According to r2SCAN meta-GGA, Al1 Ga2 Sr2(010) (C2/m, no. 12) (slab thickness = 9.2 Å) has a density of states within about 0.2 eV of the Fermi level of 0.621 states/eV per atom. At the HSE12s level, the (110) surface of V2CoPd (P4/mmm) (7.4 Å film) shows a density of states within about 0.2 eV of the Fermi level of 0.633 states/eV per atom. At the HSE06 hybrid DFT level, Mn2PAs (Pmn21) shows a density of states within about 0.2 eV of the Fermi level of 0.402 states/eV per atom, a spin polarisation near the Fermi level of -26.74 % and a largest spin moment on one atom of 2.967 μB. At the r2SCAN meta-GGA level, Au1 Ni2 Sn1(101) (I4/mmm, no. 139) (slab thickness = 13.2 Å) shows a density of states within about 0.2 eV of the Fermi level of 0.575 states/eV per atom. At the DFT (PBEsol) level, Mn1 Sc1 Si1(100) (P4/nmm, no. 129) (slab thickness = 7.5 Å) shows a density of states within about 0.2 eV of the Fermi level of 1.014 states/eV per atom, a spin polarisation near the Fermi level of -11.79 % and a largest spin moment on one atom of 2.541 μB. At the r2SCAN meta-GGA level, Ag1 Co3 Ni2(11-20) (P-6m2, no. 187) (slab thickness = 7.6 Å) shows a density of states within about 0.2 eV of the Fermi level of 0.828 states/eV per atom, a spin polarisation near the Fermi level of -63.33 % and a largest spin moment on one atom of 2.131 μB. According to BEEF-vdW, Ge2 P1 Sc6 Te3(010) (C2/m, no. 12) (slab thickness = 17.7 Å) has a density of states within about 0.2 eV of the Fermi level of 0.404 states/eV per atom. At the HSE06 hybrid DFT level, La6 N1 S2 Se3(010) (C2/m, no. 12) (slab thickness = 6.1 Å) shows a density of states within about 0.2 eV of the Fermi level of 0.316 states/eV per atom. At the optB88-vdW level, Ag1 Al3 Ga4(010) (C2/m, no. 12) (slab thickness = 5.8 Å) shows a density of states within about 0.2 eV of the Fermi level of 0.415 states/eV per atom. At the DFT (PBEsol) level, the (001) surface of AgAuTe (C2/m) (5.6 Å film) shows a density of states within about 0.2 eV of the Fermi level of 0.230 states/eV per atom. According to DFT-LDA, Ir5 Ta1 (Cmmm, no. 65) has a density of states within about 0.2 eV of the Fermi level of 0.584 states/eV per atom. According to r2SCAN meta-GGA, Fe7 Mn1(100) (I4/mmm, no. 139) (slab thickness = 7.9 Å) has a density of states within about 0.2 eV of the Fermi level of 0.790 states/eV per atom, a spin polarisation near the Fermi level of -61.87 % and a largest spin moment on one atom of 4.126 μB.